Calculated properties

formula & space group & system & theory & remark & result \\
\hline
Sn$_3$NO$_4$F$_3$ & #146 & - & vdW-DF3-opt2 & - & theoretical direct gap E$_g$,dir 1.818 eV \\
magnesium cadmium oxide MgCdO$_2$ & #59 & - & B3PW91 & - & theoretical band gap E$_g$ 2.82 eV \\
HfTi2Al4 & I4/mmm & - & HSE06 & - & DOS within ~0.2 eV of E$_F$ 0.508 states/eV per atom; isotropic shear modulus μ (Hill approximation) 76.46 GPa; E$_{VRH}$ 189.5 GPa; elastic tensor component C$_{11}$ 211.1 GPa; elastic tensor component C$_{12}$ 106.5 GPa; elastic tensor component C$_{13}$ 61.95 GPa \\
MgCd2AsClI2 & Pm, #6 & - & DD-r²SCANH & - & theoretical direct gap E$_g$,dir 2.569 eV \\
tantalum monoboride & #63 & +3% shear strain between [100] and [010] & HSE03 & without LO-TO splitting & highest Γ-point phonon frequency 606 1/cm \\
Ba3SrSn2Te6 & Cm & - & HISS & - & theoretical band gap E$_g$ 2.10 eV \\
scandium niobium silicide ScNbSi & #129 & - & r²SCAN+D3(BJ) & - & mean atomic volume 18.3 A^3/atom \\
CaLaAsTe & #160 & on the lattice of CaLaAsSe & PBEsol & - & lowest zone-center optical phonon frequency (negative if imaginary) 112.3 1/cm \\
Mg$_2$Hg$_4$Se$_3$S$_3$ & #1 & - & evGW0@r²SCAN & - & theoretical band gap E$_g$ 1.33 eV \\
tin indium telluride Sn$_2$In$_2$Te$_5$ & #8 & - & OFR2 & - & DOS within ~0.2 eV of E$_F$ 0.328 states/eV per atom \\
Cd$_2$Zn$_3$SSe$_4$ & #160 & -4.5% biaxial strain in the (11-20) plane & Stillinger-Weber (force field) & - & elastic strain energy 39.88 meV atom⁻¹; direction-averaged in-plane stress σ$_{ip}$ (positive for tension) -6.224 GPa \\
BaSeI & #71 & - & PET-MAD-S 1.6 (machine-learned potential) & - & lowest zone-center optical phonon frequency (negative if imaginary) 40.66 1/cm \\
copper aluminum indium selenide Cu$_2$AlInSe$_4$ & #82 & - & r2SCAN & - & theoretical direct gap E$_g$,dir 0.691 eV \\
Ga2Al2N3P & Cmm2 & - & LDA & - & theoretical direct gap E$_g$,dir 0.199 eV \\
Ni-Cu-Al compound Ni$_2$CuAl & #123 & - & PBEsol & - & DOS within ~0.2 eV of E$_F$ 0.261 states/eV per atom; isotropic shear modulus μ (Hill approximation) 87.82 GPa; E$_{VRH}$ 227.8 GPa; elastic tensor component C$_{11}$ 272.1 GPa; elastic tensor component C$_{12}$ 123.3 GPa; elastic tensor component C$_{13}$ 165.0 GPa \\
ZrTi$_3$N$_2$S$_2$ & #156 & - & SevenNet-0 (machine-learned potential) & - & isotropic shear modulus μ (Hill approximation) 84.04 GPa; E$_{VRH}$ 217.8 GPa; elastic tensor component C$_{11}$ 251.9 GPa; elastic tensor component C$_{12}$ 106.3 GPa; elastic tensor component C$_{13}$ 149.3 GPa; elastic tensor component C$_{33}$ 317.3 GPa \\
ZnSc2In & Pmmm & - & PBEsol & - & lowest zone-center optical phonon frequency (negative if imaginary) 114.2 1/cm; phonon-limited basal-plane resistivity at 300 K 25.23 μΩ-cm; phonon-limited resistivity along the c axis at 300 K 31.69 μΩ-cm; electron-phonon coupling parameter 0.173; mean free path l$_e$ of conduction electrons at 300 K 7.458 nm \\
YBiO$_2$S & #156 & on the lattice of LaBiO2S & PET-OMAD-S (machine-learned potential) & - & lowest zone-center optical phonon frequency (negative if imaginary) 73.14 1/cm \\
Li$_5$CuO$_2$Te & #123 & - & QSGW & - & theoretical direct gap E$_g$,dir 3.340 eV \\
Hg$_2$CdSTe$_2$ & #8 & on the lattice of Hg2ZnSTe2 & HSE06 & - & theoretical direct gap E$_g$,dir 0.512 eV \\
gold copper scandium telluride AuCuSc$_2$Te$_4$ & #121 & - & HSE06 & - & theoretical band gap E$_g$ 1.68 eV \\
SiSe$_2$O$_6$ & #14 & - & optPBE-vdW & - & mean atomic volume 13.3 A^3/atom \\
titanium tin telluride TiSnTe$_4$ & #156 & +0.75% biaxial strain in the (0001) plane & LDA & - & mean atomic volume 27.7 A^3/atom \\
Ga$_3$B$_2$P$_5$ & #160 & - & PBEsol & - & m$_e$* 0.42 mₑ \\
AuCuGa2O4 & P-6m2 & at 8 GPa & MACE-MPA-0 (machine-learned potential) & - & mean atomic volume 11.4 A^3/atom \\
Ga$_2$Se$_2$S & #8 & -3% biaxial strain in the (100) plane & rVV10 & - & lowest zone-center optical phonon frequency (negative if imaginary) 26.85 1/cm \\
calcium iridium aluminum silicide Ca$_3$IrAl$_3$Si$_2$ & #189 & - & MACE-MPA-0 (machine-learned potential) & - & mean atomic volume 19.9 A^3/atom \\
In$_2$GeSTe$_2$ & #42 & - & LDA & - & DOS within ~0.4 eV of E$_F$ 0.395 states/eV per atom \\
Nb-Zn-Pt compound NbZn$_3$Pt$_4$ & #139 & - & PBEsol & - & mean atomic volume 14.7 A^3/atom \\
Zr2As & I4/mmm & on the lattice of Ti2As & r2SCAN & - & average nearest-neighbour interatomic distance 2.579 Å; average Zr-site bond length (first coordination sphere) 2.643 Å \\
SiGe$_9$ & #119 & - & HSE06 & without LO-TO splitting & highest Γ-point phonon frequency 403 1/cm \\
Pt-Al compound Pt$_3$Al & #187 & - & SCAN & - & DOS within ~0.2 eV of E$_F$ 0.446 states/eV per atom \\